{"formula": "CuAu-ordered GaAlAs2", "sg": "P-4m2", "case": "Ir on Al's site, an ordered alloy", "xc": "DFT-r2SCAN", "remark": "this charge state isn't settled", "shortest Ir–As bond length, q = 0 [Å]": 2.39, "off-centre displacement of the Ir atom at charge 0 [Å]": 0.21, "shortest Ir–As bond length, q = -1 [Å]": 2.42, "off-centre displacement of the Ir atom at charge -1 [Å]": 0.01}